Calculations on the 6-cation-layer free-standing (100) slab of C2/m θ-Al2O3 (hkl for a 11.8 × 2.9 × 5.6 Å cell, 2×1 in-plane cell, +1 H2O per face per 33 Å²) with r2SCAN on r2SCAN+rVV10 geometries (remark: not checked against measurements) yield an excess energy over the bulk corundum-type α phase (space group R-3c) and isolated H2O at 0 K of 131.8 meV per cation and an energy of the crystal that it was cut from relative to the bulk α (corundum, R-3c) phase of 54.6 meV per cation.